Crystal  Space group  Case  Functional  Remark  Result
GeIn  Pm-3m  -  DFT-PBE  -  density of states N(E) averaged over approximately E_F ± 0.2 eV 0.507 states/eV per atom; average electron speed at the Fermi level 11.97 10⁵ m/s; elastic stiffness constant C11 42.33 GPa; elastic stiffness constant C12 50.07 GPa; elastic stiffness constant C44 9.37 GPa
WSeTe  -  nanosheet, biaxially strained in plane by +1%  DFT (LDA)  doubtful  E_vac − E_VBM 5.58 eV
ordered GaSe0.25S0.75  P-3m1  ordered P-3m1 structure with 0% unlike-atom pairs  HSE06@PBE  -  calculated band-gap energy 2.13 eV
ordered Ta0.6Nb0.4C  C2/m  -  DFT-r2SCAN  -  formation energy -0.72 eV/atom